a bilayer of WSSe (S-W-Se from the bottom) on WSSe (Se-W-S from the bottom) in AbA AbA stacking, at -2% biaxial strain, sites lettered from the bottom, anions in capitals / rev-vdW-DF2 (remark: not checked against measurements; sensitive to the choice of valence shells) / ΔE_tot w.r.t. AbA BcB stacking 69.81 meV per unit cell / spacing of the atomic planes bounding the van der Waals gap 3.628 Å